First-principles data

* L12 Au3Cu, W_Au, on 1 of 24 sublattice sites: r2SCAN electronic density of states near the Fermi level (within about 0.4 eV) 0.397 states/eV per atom
* TiPtNi3Al5 (P1): r2SCAN electronic density of states near the Fermi level (within about 0.4 eV) 0.448 states/eV per atom
* CaLaSe2 (I41/amd), Br_Se, on 1 of 16 sublattice sites: optB88-vdW electronic density of states near the Fermi level (within about 0.4 eV) 0.360 states/eV per atom
* LaPdZn11 (P-1), Hg_Zn (next to 1 Pd and 9 Zn), on 1 of 22 sublattice sites: PBEsol electronic density of states near the Fermi level (within about 0.4 eV) 0.334 states/eV per atom
* PbS6Ta3 (P63/mcm), Nb_Ta (site 1 of 2), on 1 of 12 sublattice sites: HSE06 electronic density of states near the Fermi level (within about 0.4 eV) 0.242 states/eV per atom
* K2NbO6Sn (Fm-3m), Nb_Sn^{0}, periodic cell with 40 atoms: r2SCAN+rVV10 electronic density of states near the Fermi level (within about 0.4 eV) 0.412 states/eV per atom
* As2P2Pd2Sr (Immm): vdW-DF-C09 electronic density of states near the Fermi level (within about 0.4 eV) 0.290 states/eV per atom, arithmetic mean of the Voigt and Reuss shear moduli 15.86 GPa, VRH-averaged elastic modulus E 44.80 GPa, Poisson's ratio (Voigt–Reuss–Hill average) 0.412, longitudinal sound velocity vl (polycrystalline) 4.326 km/s, polycrystalline shear wave velocity 1.672 km/s
* CaAg2Ga2 (I4/mmm): r2SCAN electronic density of states near the Fermi level (within about 0.4 eV) 0.466 states/eV per atom
* Co2MnNi2Pt4 (Immm): HSE06 electronic density of states near the Fermi level (within about 0.4 eV) 0.368 states/eV per atom, degree of spin polarisation around EF -12.61 %, highest spin moment of any atom 4.194 μB
* Ba3Fe2O9Y (P-3m1), V_Ba^{0} (site 2 of 2), periodic cell with 30 atoms: TASK electronic density of states near the Fermi level (within about 0.4 eV) 0.317 states/eV per atom, degree of spin polarisation around EF 14.19 %, total spin magnetic moment of the cell 12.36 μB, highest spin moment of any atom 3.006 μB
* RuPt4NiGe4 (Amm2), neutral C interstitial, 30-atom cell: HSE06 electronic density of states near the Fermi level (within about 0.4 eV) 0.353 states/eV per atom
* L12-ordered AgCu3: r2SCAN+rVV10 electronic density of states near the Fermi level (within about 0.4 eV) 0.296 states/eV per atom
* CRhTi2 (R-3m), V_Rh^{0}, periodic cell with 28 atoms: r2SCAN+SOC electronic density of states near the Fermi level (within about 0.4 eV) 0.625 states/eV per atom
* Ti2SbS (R3m), Ge substituting for Sb, 1 in 16: LDA electronic density of states near the Fermi level (within about 0.4 eV) 0.687 states/eV per atom
* IrYZn (Cmcm): PBEsol electronic density of states near the Fermi level (within about 0.4 eV) 0.488 states/eV per atom
* AlC3Nb4 MAX phase: PBEsol electronic density of states near the Fermi level (within about 0.4 eV) 0.310 states/eV per atom
* AgAl2Cu2Pt3 (Pmmm), Cu_Al^{0}, periodic cell with 32 atoms: r2SCAN electronic density of states near the Fermi level (within about 0.4 eV) 0.234 states/eV per atom
* Y2Ni4Ga3Si (P-4m2), neutral Ga-on-Ni antisite (site 1 of 3), 30-atom cell: PBEsol electronic density of states near the Fermi level (within about 0.4 eV) 0.577 states/eV per atom
* ZrNiSi (P4/nmm), Cu substituting for Ni, 1 in 8: r2SCAN electronic density of states near the Fermi level (within about 0.4 eV) 0.550 states/eV per atom
* Ba2CaGa4MgPt4 (C2/m): r2SCAN electronic density of states near the Fermi level (within about 0.4 eV) 0.485 states/eV per atom
* Ba2GaMg4Sn3 (P-4m2), V_Mg^{0} (site 3 of 3), periodic cell with 30 atoms: r2SCAN+SOC electronic density of states near the Fermi level (within about 0.4 eV) 0.399 states/eV per atom
* ordered Sc2PSe0.75S0.25 (Fmm2): HSEsol electronic density of states near the Fermi level (within about 0.4 eV) 0.296 states/eV per atom
* Ir2Si (Pnma), Sn_Si, on 1 of 8 sublattice sites: AM05 electronic density of states near the Fermi level (within about 0.4 eV) 0.513 states/eV per atom
* Ba2YPdO6 (Fm-3m), Zr substituting for Y, 1 in 4: HSE06 (remark: doubtful: the cells may be in different spin or electronic states, so their differences needn't come from the stated change) electronic density of states near the Fermi level (within about 0.4 eV) 0.457 states/eV per atom
* MAX-phase AlNTi2: LDA electronic density of states near the Fermi level (within about 0.4 eV) 0.448 states/eV per atom
* Pt3In4 (R-3m): r2SCAN electronic density of states near the Fermi level (within about 0.4 eV) 0.396 states/eV per atom
* MoSi3Ti4 (Cmmm), H_i^{0}, periodic cell with 32 atoms: optPBE-vdW electronic density of states near the Fermi level (within about 0.4 eV) 0.764 states/eV per atom
* Ag5IrSc6 (C2/m): optPBE-vdW electronic density of states near the Fermi level (within about 0.4 eV) 0.855 states/eV per atom
* B6HfZr2 (P-31m): HSE06 electronic density of states near the Fermi level (within about 0.4 eV) 0.083 states/eV per atom
* HfN6Y5 (C2/m), V_Y^{0} (site 1 of 3), periodic cell with 36 atoms: r2SCAN+D3(BJ)-ATM electronic density of states near the Fermi level (within about 0.4 eV) 0.015 states/eV per atom
* Ba3NbO9Ti2 (P-3m1), V_O^{0} (next to 1 Nb and 1 Ti), periodic cell with 30 atoms: PBEsol electronic density of states near the Fermi level (within about 0.4 eV) 0.307 states/eV per atom
* MnFe2Ni3 (P4/mmm): PBEsol electronic density of states near the Fermi level (within about 0.4 eV) 1.055 states/eV per atom, degree of spin polarisation around EF 7.56 %, highest spin moment of any atom 2.516 μB